Simulation summary

DFT (r2SCAN) gives a-Hf$_{0.5}$Zr$_{0.5}$O$_2$/a-SiO$_2$ interface with a nearby oxygen vacancy (distance to interface 1 = 2.7 Å, in a-Hf$_{0.5}$Zr$_{0.5}$O$_2$, nearest neighbors 2 × Hf, 1 × Zr) (remark: one site in one model; a metastable level in HSE06; the glass itself may hold the carrier; includes a wider rearrangement of the stack; not converged with the cell's size; the same calculation in HSE06 missed its lab check) a thermodynamic transition level ε(+1/0) relative to the valence band maximum of amorphous Hf$_{0.5}$Zr$_{0.5}$O$_2$ of 3.66 eV.